Simulation summary

HSE06 predicts that La on the Y site (site 2 of 4) in Y4CuSn8 (Pmm2) (1 in 8) has a substitution energy of -0.08 eV.
r2SCAN+SOC predicts that S on the B site in Ni2B (I4/mcm) (1 in 8) (remark: doubtful: it includes the strain energy of another functional's geometry) has a substitution energy of 1.32 eV.
rev-vdW-DF2 predicts that Bi on the Te site (site 2 of 2) in Pt3SSe3Te2 (Cm) (1 in 12) (remark: doubtful: it includes the strain energy of another functional's geometry) has a substitution energy of 0.22 eV.
r²SCAN gives Sc on the Y site in YB6 (Pm-3m) (1 in 4) (remark: doubtful: it includes the strain energy of another functional's geometry) a substitution energy of 1.20 eV.
r2SCAN+rVV10 predicts that Sb on the Se site (site 4 of 5) in Sn4Ge4S3Se5 (Pm) (1 in 10) has a substitution energy of 1.83 eV.
PET-OMat-S (machine-learned potential) gives Re on a lattice site in Ir (I4/mmm) (1 in 36) a substitution energy of -0.67 eV.
HSE06 predicts that Zn substituting for Ga (site 1 of 3) in Ca2Pt3InGa4 (C222) (1 in 12) (remark: doubtful: it includes the strain energy of another functional's geometry) has a substitution energy of 0.39 eV.
TM gives Fe on the Sb site (site 2 of 4) in Sb4Te3 (R-3m) (1 in 32) (remark: doubtful: it includes the strain energy of another functional's geometry) a substitution energy of 0.69 eV.
MS1 predicts that In on the Ge site (site 3 of 3) in Sr2Pt3AgGe4 (C222) (1 in 12) (remark: doubtful: it includes the strain energy of another functional's geometry) has a substitution energy of 0.26 eV.
MS0 predicts that vanadium on the W site in Rh2WO6 (P42/mnm) (1 in 4) (remark: doubtful: it includes the strain energy of another functional's geometry) has a substitution energy of -0.37 eV.
SevenNet-0 (machine-learned potential) gives Hf on the Ti site (site 2 of 2) in Ti2AgAl3 (P3m1) (1 in 8) a substitution energy of 0.19 eV.
SevenNet-0+D3(BJ) (machine-learned potential) predicts that I on the Se site (next to 1 Rh and 2 Sb) in a sheet of RhSbSe4 (1 in 24) has a substitution energy of -0.54 eV.
HSE06 gives Cu on the Pd site in Pd2P (Fm-3m) (1 in 16) a substitution energy of 0.66 eV.
r²SCAN predicts that Br on the Te site in a sheet of ZrTe (1 in 18) (remark: doubtful) has a substitution energy of 0.48 eV.
PET-OMat-S (machine-learned potential) predicts that Sb substituting for Mg (site 3 of 3) in Mg3Cd2Zn3S8 (Pm) (1 in 6) has a substitution energy of 4.24 eV.
PBEsol gives Cu on the Co site in TaCo3 (P63/mmc) (1 in 18) a substitution energy of 0.44 eV.